Computed values

* orthorhombic antipolar ZrO2 (space group No. 61, Pbca) containing magnesium on 6.25% and tantalum on 12.5% of its cation sites, stress-free, Zr26Ta4Mg2O64 SQS supercell, one configuration: r²SCAN (remark: not checked against measurements) shortest cell edge in the pseudocubic setting 5.017 Å, intermediate pseudocubic lattice parameter 5.074 Å, largest pseudocubic lattice parameter 5.240 Å
* La-substituted Pbca HfO2 (antipolar orthorhombic), La/(all cations) = 6.25%, compensating O vacancy site fraction = 1.56%, epitaxial constraint: polar phase (111), biaxial strain +2%, orientation of lowest energy for this phase, 1 SQS, Hf30La2O63: GGA-PBEsol (remark: not checked against measurements) shortest cell edge in the pseudocubic setting 5.091 Å, intermediate pseudocubic lattice parameter 5.109 Å, largest pseudocubic lattice parameter 5.282 Å
* Ba+Mo co-substituted HfO2 with the tetragonal P42/nmc structure (cation-site fractions: 3.12% Ba, 3.12% Mo), stress-free, Hf30BaMoO64 SQS supercell, one configuration: HSE (remark: not checked against measurements; the tetragonal cell is distorted, and is tetragonal only on average) shortest cell edge in the pseudocubic setting 5.093 Å, intermediate pseudocubic lattice parameter 5.098 Å, largest pseudocubic lattice parameter 5.249 Å
* Al-doped polar orthorhombic HfO2 (Pca2₁) with Al on 12.5% of cation sites and charge-compensating vacancies on 3.12% of O sites, epitaxial constraint: polar phase (001), biaxial strain +2%, orientation of lowest energy for this phase, 1 SQS, Hf28Al4O62: r²SCAN+rVV10 (remark: not checked against measurements; the best-oriented polar phase is strongly distorted) shortest cell edge in the pseudocubic setting 4.932 Å, intermediate pseudocubic lattice parameter 5.073 Å, largest pseudocubic lattice parameter 5.353 Å
* Ga-doped polar orthorhombic ZrO2 (Pca2₁) with Ga on 12.5% of cation sites and charge-compensating vacancies on 3.12% of O sites, epitaxial constraint: polar phase (001), biaxial strain +2%, orientation of lowest energy for this phase, 1 SQS, Zr28Ga4O62: r²SCAN (remark: not checked against measurements; the best-oriented polar phase is strongly distorted) shortest cell edge in the pseudocubic setting 5.003 Å, intermediate pseudocubic lattice parameter 5.155 Å, largest pseudocubic lattice parameter 5.389 Å
* monoclinic P21/c ZrO2 with 6.25% cation-site Tm doping and 1.56% of O sites vacant for charge compensation, stress-free, Zr30Tm2O63 SQS supercell, one configuration: r²SCAN+rVV10 (remark: not checked against measurements) shortest cell edge in the pseudocubic setting 5.147 Å, intermediate pseudocubic lattice parameter 5.240 Å, largest pseudocubic lattice parameter 5.305 Å
* Lu-substituted Pbca HfO2 (antipolar orthorhombic), Lu/(all cations) = 6.25%, compensating O vacancy site fraction = 1.56%, epitaxial constraint: polar phase (001), biaxial strain 0%, orientation of lowest energy for this phase, 1 SQS, Hf30Lu2O63: LDA (remark: not checked against measurements) shortest cell edge in the pseudocubic setting 4.987 Å, intermediate pseudocubic lattice parameter 5.013 Å, largest pseudocubic lattice parameter 5.188 Å
* polar orthorhombic (Pca21) Hf0.5Zr0.5O2 with Ce on 12.5% of the cation sites, clamped to the polar phase's (001) plane at -2% biaxial strain, in its own lowest orientation, one quasi-random Hf14Zr14Ce4O64 cell: GGA-PBEsol (remark: not checked against measurements) shortest cell edge in the pseudocubic setting 4.985 Å, intermediate pseudocubic lattice parameter 5.171 Å, largest pseudocubic lattice parameter 5.302 Å